Simulation summary

According to DFT (r2SCAN), the Ga3Sb2P(010) surface [Imm2] (18.7 Å thick film) has an ionization energy of 4.73 eV.
According to DFT (PBEsol), the (010) surface of AlNbO4 [Pbcn] (16.9 Å film) has an ionization energy of 6.83 eV.
According to optB88-vdW, a two-dimensional crystal of WMoSe4 [Pmma] (1 layer thick) has an ionization energy of 5.32 eV.
At the HSE03 level, the In2AlSb2As(11-20) surface [P3m1] (8.9 Å thick film) shows an ionization energy of 5.12 eV.
According to DFT (LDA), a two-dimensional crystal of MoSeTe [P-3m1] (N = 3 layers) (remark: doubtful) has an ionization energy of 4.43 eV.
As measured, HgTe (F-43m) has an ionisation energy of 5.5 eV (photoelectric threshold). According to DFT (LDA), the mercury(II) telluride(10-10) surface [P3221] (11.0 Å thick film) has an ionization energy of 5.36 eV.
Experimentally, CdS (phase not stated) has an ionisation energy of 6.7 eV (single crystal, (110) face, 1x1 surface). At the DFT (PBEsol) level, the zinc-blende cadmium monosulfide(110) surface [F-43m] (6.2 Å thick film) shows an ionization energy of 5.86 eV.
According to hybrid DFT (HSE06), the Ga2AlAs2Sb(11-20) surface [P3m1] (10.3 Å thick film) has an ionization energy of 5.27 eV.
At the revPBE+D3(BJ) level, a two-dimensional crystal of MgPb3I8 [P2/m] (N = 2 layers) shows an ionization energy of 5.87 eV.
At the DFT (PBEsol) level, the SnSiO4(010) surface [Cmmm] (12.9 Å thick film) shows an ionization energy of 7.33 eV.
At the DFT (LDA) level, a two-dimensional crystal of Sb4Se3Te3 [Pmn21] (N = 2 layers) shows an ionization energy of 4.73 eV.
At the DFT (PBE) level, the SnGeSeTe(11-20) surface [R3m] (10.6 Å thick film) shows an ionization energy of 4.66 eV.
In experiments on MoO3 (Pnma), the ionisation energy is 9.5 eV. At the optB88-vdW level, a two-dimensional crystal of alpha-molybdic anhydride [Pnma] (1 layer thick) shows an ionization energy of 8.73 eV.
As measured, GaN (P63mc) has an ionisation energy of 7.5 eV (p-type; sum of electron affinity and band gap). At the vdW-DF-cx level, the (10-10) surface of wurtzite GaN [P63mc] (11.0 Å film) shows an ionization energy of 5.67 eV.
According to DFT (PBE), a two-dimensional crystal of ZrSSe has an ionization energy of 5.76 eV.
At the DFT (PBE) level, a two-dimensional crystal of Pb2TeSe shows an ionization energy of 4.54 eV.
As measured, the (110) surface of InSb (F-43m) has an ionisation energy of 4.77 eV (single crystal, (110) face, 300 K, p-type, 5e14 cm-3, photoelectric emission). At the DFT (PBE) level, the indium monoantimonide(110) surface (14.1 Å thick film) shows an ionization energy of 4.52 eV.
At the HSE03 level, the ScGaAlN3(11-20) surface [P3m1] (8.1 Å thick film) shows an ionization energy of 5.02 eV.
According to DFT (LDA), the (10-10) surface of Cu2GaAlO4 [P-3m1] (12.6 Å film) has an ionization energy of 5.31 eV.
At the DFT (r2SCAN) level, the Ga2Al2GeO8(001) surface [C2/m] (15.2 Å thick film) shows an ionization energy of 6.99 eV.
According to HSE06@PBE, the (001) surface of ZrGeO4 [I41/a] (5.3 Å film) has an ionization energy of 8.69 eV.
At the hybrid DFT (HSE06) level, the (100) surface of Zn5S2Se2Te [I-4m2] (8.1 Å film) shows an ionization energy of 5.84 eV.
At the PBE0@PBE level, a two-dimensional crystal of Sn5GeSi6P12 (remark: doubtful) shows an ionization energy of 6.30 eV.
According to vdW-DF-C09, the hafnium zirconate(110) surface [I41/a] (7.1 Å thick film) has an ionization energy of 5.86 eV.